- Y4Pt3Cu in Pm: r²SCAN plasma frequency 3.37 eV, rms Fermi velocity 3.95 ×10⁵ m/s, resistivity times mean free path 18.1 ×10⁻¹⁶ Ω m², lowest plasma frequency 2.71 eV, highest plasma frequency 3.75 eV, resistivity times mean free path along best axis 14.9 ×10⁻¹⁶ Ω m²
- CaCu8As4 in I4/m: r²SCAN plasma frequency 3.33 eV, rms Fermi velocity 4.59 ×10⁵ m/s, resistivity times mean free path 21.8 ×10⁻¹⁶ Ω m², lowest plasma frequency 2.47 eV, highest plasma frequency 4.58 eV, resistivity times mean free path along best axis 12.1 ×10⁻¹⁶ Ω m²
- hexagonal Laves phase NbCr2: r²SCAN plasma frequency 2.39 eV, rms Fermi velocity 1.82 ×10⁵ m/s, resistivity times mean free path 16.8 ×10⁻¹⁶ Ω m², lowest plasma frequency 2.31 eV, highest plasma frequency 2.55 eV, resistivity times mean free path along best axis 13.4 ×10⁻¹⁶ Ω m²
- MnPtAuZn in P4mm: r²SCAN plasma frequency 4.25 eV, rms Fermi velocity 6.34 ×10⁵ m/s, resistivity times mean free path 18.8 ×10⁻¹⁶ Ω m², lowest plasma frequency 3.90 eV, highest plasma frequency 4.42 eV, resistivity times mean free path along best axis 17.7 ×10⁻¹⁶ Ω m²